YMgTl (P-62m, #189)
functional: r²SCAN
avg. Bader charge (Y): 1.56 e
avg. Bader charge (Mg): 1.37 e
avg. Bader charge (Tl): -2.93 e

Ca₂BiF₂ (I4/mmm, #139)
functional: r²SCAN
avg. Bader charge (Ca): 1.56 e
avg. Bader charge (Bi): -1.38 e
avg. Bader charge (F): -0.87 e

Mg3In2S6 (R3)
functional: r2SCAN+rVV10
avg. Bader charge (Mg): 1.67 e
avg. Bader charge (In): 1.36 e
avg. Bader charge (S): -1.29 e

YCBr (C2/m, #12)
functional: r2SCAN+rVV10
avg. Bader charge (Y): 1.91 e
avg. Bader charge (C): -1.17 e
avg. Bader charge (Br): -0.74 e

Mg₃Pd₁₂Ag (P4/mmm, #123)
functional: r²SCAN
avg. Bader charge (Mg): 1.62 e
avg. Bader charge (Pd): -0.42 e
avg. Bader charge (Ag): 0.17 e

ScMg₃ (P6₃/mmc, #194)
functional: r²SCAN
avg. Bader charge (Sc): 0.91 e

CaPd₂Zn₃ (Cmcm, #63)
functional: r²SCAN
avg. Bader charge (Ca): 1.43 e
avg. Bader charge (Pd): -0.82 e
avg. Bader charge (Zn): 0.07 e

ScBC (P6₃/mmc, #194)
functional: r²SCAN
avg. Bader charge (Sc): 1.35 e
avg. Bader charge (B): 0.99 e
avg. Bader charge (C): -2.33 e